Computed values

Q: What does RPBE//rev-vdW-DF2 give for iodine transfer from cyclo[CH(SiI)CHCHCHCH]* to the mixed Si–Ti-terminated C54-TiSi2(131) surface (axes a < b < c), giving cyclo[CH(Si)CHCHCHCH]* + I*?
A: The E_TS − E_IS, with the adsorbed reactant as initial state is 0.36 eV.

Task: estimate the RPBE//rev-vdW-DF2 result for the reaction Al(C2H5)(EtCp)* → Al(EtCp)* + C2H5* on Al/Ru-terminated RuAl(110) (remark: an adsorbate's ring lies on the surface, and has nearly left its metal).
Answer: E_TS − E_IS, with the adsorbed reactant as initial state 0.83 eV

Q: What does optB88-vdW//rev-vdW-DF2 give for CH3CH2OH* → CH3CH2O* + H* on Mo(110) already carrying 2.7 × 10¹⁴ CH2CHCH2/cm² (1.12 nm² cell) (remark: the same calculation in rev-vdW-DF2 missed its lab check on clean surfaces' barriers)?
A: The E_TS − E_IS, with the adsorbed reactant as initial state is 0.25 eV, the reverse barrier referenced to the products adsorbed separately is 1.85 eV and the change in apparent activation energy relative to the clean surface, both measured from the gas phase is 0.19 eV.

Task: estimate the r²SCAN+rVV10//rev-vdW-DF2 result for the reaction vtms* → Si(CH3)3* + CH2CH* on Al/Cu-terminated θ-CuAl2(101) (vtms: vinyltrimethylsilane, SiC5H12) (remark: the same calculation in rev-vdW-DF2 missed its lab check; the surface itself rearranges).
Answer: E_TS − E_IS, with the adsorbed reactant as initial state 1.13 eV and transition-state energy referenced to the vapour-phase reactant 0.11 eV

Task: estimate the RPBE//rev-vdW-DF2 result for the reaction (CH3)2NNH2* → N(CH3)2* + NH2* on Rh(111) precovered with 6.0 Cl per nm² (1.01 nm² cell) (remark: the layer rearranges into a higher form than its reference, and a lower one may exist).
Answer: E_TS − E_IS, with the adsorbed reactant as initial state 0.80 eV and change in apparent activation energy relative to the clean surface, both measured from the gas phase 0.82 eV

Task: estimate the r²SCAN+rVV10//rev-vdW-DF2 result for the formation of ScBr2* and Br* from ScBr3* on the Al/Sc-terminated Al3Sc(111) slab with C2H5 preadsorbed at a surface density of 5.2 nm⁻² (1.16 nm² cell) (remark: the same calculation in rev-vdW-DF2 missed its lab check on clean surfaces' barriers; the layer rearranges into a higher form than its reference, and a lower one may exist; getting through the layer probably has a higher barrier).
Answer: E_TS − E_IS, with the adsorbed reactant as initial state 0.84 eV and transition-state energy referenced to the vapour-phase reactant -0.63 eV

Task: estimate the rev-vdW-DF2 result for the reaction SiH3CH3* → SiH2CH3* + H* on Co/Si-terminated CoSi(100) precovered with 4.3 PF3 per nm² (1.17 nm² cell) (remark: this method missed its lab check on clean surfaces' barriers).
Answer: E_TS − E_IS, with the adsorbed reactant as initial state 0.20 eV, reverse barrier referenced to the products adsorbed separately 0.09 eV, transition-state energy referenced to the vapour-phase reactant -0.92 eV and change in apparent activation energy relative to the clean surface, both measured from the gas phase 0.10 eV

Task: estimate the r²SCAN+rVV10//rev-vdW-DF2 result for Ta(CH3O)4(NH3)* dissociation to Ta(CH3O)4(NH2)* + H* over ε-TaN(10-11) with N termination (remark: the same calculation in rev-vdW-DF2 missed its lab check).
Answer: E_TS − E_IS, with the adsorbed reactant as initial state 0.99 eV

Q: What does RPBE//rev-vdW-DF2 give for the reaction RuH(PF3)4* → Ru(PF3)4* + H* on Ru(0001) (remark: a bond is so stretched that an adsorbate may be little more than its pieces)?
A: The E_TS − E_IS, with the adsorbed reactant as initial state is 0.16 eV.

Q: What does r²SCAN+rVV10//rev-vdW-DF2 give for cleavage of SiH3CH3* into SiH2CH3* + H* on a NiSi2(111) slab terminated by Si and pre-covered by 7.8 CO per nm² (1.15 nm² cell) (remark: the same calculation in rev-vdW-DF2 missed its lab check on clean surfaces' barriers; an adsorbed state may be short-lived; the layer has a lower arrangement that the search missed; the surface itself rearranges; the layer is metastable)?
A: The E_TS − E_IS, with the adsorbed reactant as initial state is 0.51 eV.

Q: What does RPBE//rev-vdW-DF2 give for the reaction Pt(CH3)3(Cp)* → Pt(cyclo[CCHCHCHCH])(CH3)3* + H* on Si-terminated PtSi(011) (axes b < a < c) precovered with 17.7 Pt per nm² (1.58 nm² cell) (remark: an adsorbed state may be short-lived; the surface itself rearranges)?
A: The E_TS − E_IS, with the adsorbed reactant as initial state is 0.96 eV.

Task: estimate the optB88-vdW//rev-vdW-DF2 result for the formation of CH* and O* from HCO* on the Al/Co-terminated CoAl(110) slab with Al(CH3) preadsorbed at a surface density of 3.3 nm⁻² (0.91 nm² cell) (remark: the same calculation in rev-vdW-DF2 missed its lab check on clean surfaces' barriers; the program warned about an electronic state).
Answer: E_TS − E_IS, with the adsorbed reactant as initial state 0.49 eV, reverse barrier referenced to the products adsorbed separately 1.32 eV and change in apparent activation energy relative to the clean surface, both measured from the gas phase 0.02 eV

Q: What does optB88-vdW//rev-vdW-DF2 give for the reaction Cu(CH3N(CH3)CH2C(CH3)O)(dmap)* → Cu(dmap)* + CH3N(CH3)CH2C(CH3)O* on Al/Cu-terminated η2-CuAl(001) (axes b < c < a) (dmap: 1-dimethylamino-2-propoxide) (remark: the same calculation in rev-vdW-DF2 missed its lab check; the saddle has no imaginary mode on a rigid slab)?
A: The E_TS − E_IS, with the adsorbed reactant as initial state is 0.85 eV.

Q: What does RPBE//rev-vdW-DF2 give for the Hf(NH2)(HI)I3* fragmentation step giving Hf(NH2)I3* + HI* on a HfN(100) slab with an Hf/N mixed termination (remark: freeing the products takes more than this barrier; only an estimate, as no saddle converged; a reactant or product has no intact minimum; the top lies below the separated reactants or products)?
A: The E_TS − E_IS, with the adsorbed reactant as initial state is -0.04 eV.

Task: estimate the rev-vdW-DF2 result for the elementary step TaBr5* → TaBr4* + Br* on the Si-terminated (10-12) surface of TaSi2 at a preadsorbed Si coverage of 11.8 nm⁻² (1.53 nm² cell) (remark: this method missed its lab check on clean surfaces' barriers).
Answer: E_TS − E_IS, with the adsorbed reactant as initial state 0.11 eV and transition-state energy referenced to the vapour-phase reactant -1.42 eV

Q: What does rev-vdW-DF2 give for the reaction Ti(CH3)Cp2* → TiCp2* + CH3* on Si-terminated TiSi(210) (axes b < c < a) (remark: this method missed its lab check; the surface itself rearranges; only an estimate, as no saddle converged)?
A: The E_TS − E_IS, with the adsorbed reactant as initial state is 0.74 eV.